According to DFT (r2SCAN), GaPt3V12 (Pmmm) has a plasma frequency ω_p of 1.77 eV, a v_F,rms of 1.31 ×10⁵ m/s, a ρλ of 23.1 ×10⁻¹⁶ Ω m², a min. plasma freq. of 1.54 eV, a max. plasma freq. of 1.95 eV and a product of resistivity and electron mean free path along the most favourable axis of 19.2 ×10⁻¹⁶ Ω m².
At the DFT (r2SCAN) level, TaWMoCr (F-43m) shows a plasma frequency ω_p of 6.34 eV, a v_F,rms of 6.59 ×10⁵ m/s and a ρλ of 8.56 ×10⁻¹⁶ Ω m².